Crystal & Case & Theory & Remark & C_Q (e²qQ/h) of ⁶⁷Zn [MHz] \\
\hline
amorphous In-Ga-Zn oxide (In:Ga:Zn = 3:2:1) & Zn atom (bonded to 4 O at 1.95 to 2.13 Å), defect-free, quenched sample 8 & LAK on r2SCAN geometries & such values missed their lab check; a learned potential made the glass & 27.5 \\
a-GaZnO (Ga:Zn = 1:5) & Zn atom (bonded to 4 O; 3.12 Å from the defect) at interstitial H (charge -1; as H on metal; nearest metals Zn at 1.6 Å, Ga at 2.6 Å, Zn at 2.7 Å, Zn at 3.0 Å and Ga at 3.0 Å) & HSE06 on r2SCAN geometries & such values missed their lab check; a learned potential made the glass; usually not the lowest form at this charge; includes a lasting rearrangement of the glass & 20.8 \\
amorphous Ga-Zn oxide (Ga:Zn = 1:2) & Zn atom (bonded to 4 O; 3.31 Å from the defect) at an O vacancy (charge +2; the missing O was bonded to 1 Ga and 2 Zn; nearest metals Zn at 2.3 Å, Zn at 2.6 Å, Ga at 2.9 Å, Zn at 3.1 Å and Zn at 3.1 Å) & HSE06 on r2SCAN geometries & such values missed their lab check; a learned potential made the glass & 19.6 \\
a-GaZnO (Ga:Zn = 1:1) & Zn atom (bonded to 4 O at 1.93 to 2.14 Å), defect-free, quenched sample 7 & r2SCAN with semicore states & such values missed their lab check; a learned potential made the glass & 29.6 \\